Computed values

1. monoclinic Ti4NbRuC3N3 (Pm): DFT (PBE) atomic volume 10.2 Å^3/atom
2. orthorhombic WMoC (P21212): DFT (PBE) E_f -0.13 eV atom⁻¹
3. Sn3Si5 (R3m): RPBE density of states N(E) averaged over approximately EF ± 0.4 eV 0.049 states/eV per atom
4. zinc blende CuI: DFT (PBEsol) (remark: doubtful) orientationally averaged electronic relative permittivity εr,∞ 6.804, n_avg (long-wavelength limit, mean over directions) 2.608 [experiment: electronic permittivity = 5.5 (optical dielectric constant), refractive index = 2.346 (cubic, at 589 nm)]